formula, space group, system, theory, remark, result
PdCo3, #194, ferromagnetic, DFT (LDA), -, electronic density of states near the Fermi level (within about 0.2 eV) 0.748 states/eV per atom; electron spin polarization in an energy window around EF -58.62 %; largest single-site spin moment (m_max) 1.763 μ_B
IrYP, #187, -, LAK, -, electronic density of states near the Fermi level (within about 0.2 eV) 0.585 states/eV per atom; mean Fermi speed 5.235 10⁵ m/s
Zn4RuY, #216, -, rev-vdW-DF2, -, electronic density of states near the Fermi level (within about 0.2 eV) 0.607 states/eV per atom
RuAlMo4N2, #187, "ε_[11-20] = -1.5%, uniaxial", MS1, -, electronic density of states near the Fermi level (within about 0.2 eV) 0.593 states/eV per atom
Mo2Ba2NO5, #123, -, DFT-PBEsol, -, electronic density of states near the Fermi level (within about 0.2 eV) 0.247 states/eV per atom
HfTi2C2, P63/mmc, -, DFT (LDA), -, electronic density of states near the Fermi level (within about 0.2 eV) 0.423 states/eV per atom
Ti2GeN, #194, -, DFT-PBEsol, -, electronic density of states near the Fermi level (within about 0.2 eV) 0.519 states/eV per atom
NbMoAlC, P-3m1, -, MS0, -, electronic density of states near the Fermi level (within about 0.2 eV) 0.369 states/eV per atom
Hf2O, P-3m1, -, DFT-PBEsol, -, electronic density of states near the Fermi level (within about 0.2 eV) 0.264 states/eV per atom; mean Fermi speed 5.849 10⁵ m/s; Voigt–Reuss–Hill shear modulus 108.5 GPa; VRH Young's modulus 274.3 GPa; C11 340.8 GPa; C12 108.8 GPa
WTiCSi, #160, -1.2% isotropic strain within the (0001) plane, MGGAC, -, electronic density of states near the Fermi level (within about 0.2 eV) 0.729 states/eV per atom; mean Fermi speed 3.976 10⁵ m/s
B20 PtAl, P213, "+1.5% uniaxial strain along [110], other dimensions held", DFT (LDA), -, electronic density of states near the Fermi level (within about 0.2 eV) 0.214 states/eV per atom
IrAu5, Cmmm, -, r2SCAN-L, -, electronic density of states near the Fermi level (within about 0.2 eV) 0.609 states/eV per atom
Pt4Cu3Al, I4/mmm, -1% biaxial strain in the (001) plane, DFT-r2SCAN, -, electronic density of states near the Fermi level (within about 0.2 eV) 0.388 states/eV per atom; E_strain 0.947 meV/atom; average of the two in-plane principal stresses (tension taken as positive) -1.319 GPa
Hf3In5, Pmmm, -, DFT-r2SCAN, -, electronic density of states near the Fermi level (within about 0.2 eV) 0.439 states/eV per atom
Ni2Co3Ru3, #71, -, TASK, -, electronic density of states near the Fermi level (within about 0.2 eV) 1.185 states/eV per atom; electron spin polarization in an energy window around EF -9.39 %; largest single-site spin moment (m_max) 1.892 μ_B
Fe3Mn, #59, -, DFT-PBEsol, doubtful, electronic density of states near the Fermi level (within about 0.2 eV) 1.121 states/eV per atom; electron spin polarization in an energy window around EF -11.71 %